{"formula": "Pt₄HfSe₁₀", "sg": "P3̄m1, No. 164", "case": "neutral Ptᵢ defect, cell size N_atoms = 45", "xc": "HSE06+D3(BJ)", "density of states within about 0.4 eV of the Fermi level [states/eV per atom]": 0.096}